the aqueous cleavage of the Si-N bond of SiF3-NHSiH3 (a cluster model of silicon nitride) by two HF (3 further explicit waters, etchant at 1 mol/L, its parts already together, associative path) was studied in r2SCAN-D4/SMD//B3LYP-D4 (remark: this method missed its lab check; no saddle was found, so a constrained structure stands in for it), where its ΔG‡ of TS4 (Si–N bond scission) measured from the separated reactants at 25 °C equals -30.1 kJ mol⁻¹. The tin-oxygen pair (Sn$_\text{Hf}$–O$_\text{i}$) in m-hafnium(IV) oxide (charge +2, atom: O with 2 O at 1.46 to 1.51 Å and 2 Hf at 2.26 to 2.60 Å, part of the defect) was studied in HSE06 ΔSCF on r2SCAN geometries (remark: such values missed their lab check), where its O 1s XPS chemical shift vs. the mean of all oxygen sites in the defect-free crystal equals 6.01 eV. An F atom (bonded to Ir of the surface; one of 2 alike) of reacted NF3 (split into FN (on Ir) and 2 × F (on Ir)) on bare Ir(111) (coverage 0.98 per nm²) was studied in r2SCAN ΔSCF on r2SCAN+rVV10 geometries (remark: not checked against measurements; other products may be lower), where its F 1s binding energy shift relative to F bonded to N in gas-phase NF$_{3}$ (work function of the adsorbate-free surface added) equals -7.49 eV, its initial-state term of ΔE$_{B}$(F 1s) relative to F attached to N in NF$_{3}$ gas, after adding the work function Φ of the adsorbate-free surface equals -3.36 eV and its final-state component ΔE$_{final}$ of the F 1s shift from F bonded to N in NF$_{3}$ gas, after addition of the work function of the surface without adsorbate equals -4.13 eV. Within RPBE ΔSCF on r2SCAN+rVV10 geometries, a Cl atom (bonded to Al, and to 2 Mo of the surface) of intact adsorbed AlMe2Cl on Mo(110)-(2×1) with 0.5 ML of O in threefold hollow sites (coverage 0.89 per nm²) (remark: not checked against measurements; at best metastable, as a reacted form is lower) is found to have a core-level Cl 2p3/2 binding-energy shift (relative to Cl bonded to Al in gaseous AlMe2Cl, after adding the adsorbate-free surface's work function) of -1.20 eV. Within CCSD(T)//ωB97X-D3(BJ), gaseous ZrF2(OH)2 (name: difluorodihydroxozirconium) (remark: not checked against measurements) is found to have a vertical ionization energy of 12.31 eV and an IE_ad of 11.36 eV. Within HSE06 on r2SCAN+rVV10 geometries, antipolar orthorhombic (Pbca) ZrO2 with Ca on 6.25% of the cation sites and compensating vacancies on 3.12% of the O sites (stress-free, one quasi-random Zr30Ca2O62 cell) (remark: not checked against measurements; the polar phase is strongly distorted) is found to have an E − E_Pca2_1 of -8.0 meV per formula unit. Within ωB97M(2)//PBE0-D3(BJ), the gas-phase reaction GaMe2 → GaMe + Me (remark: not checked against measurements) is found to have a DH_298 (bond dissociation enthalpy) of 141.2 kJ mol⁻¹. Within harmonic transition-state theory on r2SCAN+rVV10//rev-vdW-DF2, the conversion of adsorbed CH$_{2}$C(O)CHCHC(CC)CC and adsorbed oxygen into adsorbed CH$_{2}$C(O)CHCC(CC)CC and adsorbed OH on Ru(10$\bar{1}$1) (remark: the same calculation in rev-vdW-DF2 missed its lab check on barriers) is found to have a log10 of the forward rate constant in site⁻¹ s⁻¹ at 200 °C and unit coverages of -8.4, a log10 of the forward rate constant in site⁻¹ s⁻¹ at 300 °C and unit coverages of -4.5, a log10 of the forward rate constant in site⁻¹ s⁻¹ at 400 °C and unit coverages of -1.8 and a 300 °C reverse rate constant per site at unit coverages, log10(k/s⁻¹) of 0.2. Within TASK, delta-AuSn [P63/mmc] (remark: not checked against measurements) is found to have a resistivity–mean free path product for transport along a, constant-λ approximation of 10.6 ×10⁻¹⁶ Ω m², a ρ₀λ product along c (constant mean free path approximation) of 12.3 ×10⁻¹⁶ Ω m² and a product of bulk resistivity and electron mean free path, averaged over current directions, with constant mean free path of 11.1 ×10⁻¹⁶ Ω m². tetragonal (P42/nmc) Hf0.5Zr0.5O2 with Ti on 9.38% of the cation sites (stress-free, one quasi-random Zr15Hf14Ti3O64 cell) was studied in HSE06 on r2SCAN+rVV10 geometries (remark: the same calculation in r2SCAN+rVV10 missed its lab check), where its E − E_Pca2_1 equals 22.9 meV per formula unit. A Ga atom (bonded to 4 O at 1.83 to 1.89 Å) in amorphous InGaZnO$_{4}$ quenched at 3 K/ps (defect-free, quenched sample 5) was studied in r²SCAN (remark: such values missed their lab check; a learned potential made the glass), where its C_Q(⁷¹Ga) equals -15.8 MHz and its EFG tensor asymmetry equals 0.83. Within r2SCAN-D4//PBE0-D3(BJ), the gas-phase reaction Ge(OEt)2 → Ge(OH)(OEt) + C2H4 (remark: not checked against measurements) is found to have a 298 K reaction enthalpy of 61.7 kJ mol⁻¹.